| formula | symmetry | case | functional | calculated band-gap energy [eV] |
|---|---|---|---|---|
| Ti2SnPtS8 | P2/m | +1% biaxial strain in the (001) plane | rev-vdW-DF2 | 0.00 |
| monoclinic Hf1 Pd2 Se6 | C2/m, no. 12 | +1% biaxial strain in the (010) plane | HSE06 | 0.42 |
| trigonal Pt1 S4 Sn1 | P3m1, no. 156 | -3% biaxial strain in the (0001) plane | GW (G0W0 from PBEsol) | 1.44 |
| Cu2CdIn2Se5 | Cm | -0.8% biaxial strain in the (001) plane | HSE06 | 0.62 |